## undercoordinated Ge site (one dangling bond, three bonds to Ge) near the interface of a nitrided GeO₂ film with its Ge(001) substrate, 0.9 Å into the Ge from interface 1
r2SCAN meta-GGA results
remark: one site in one model; one charge is only metastable; the same calculation in HSE06 failed its lab check on Si and SiC
energy of the 0/-1 charge transition level above the valence-band maximum of germanium: -0.18 eV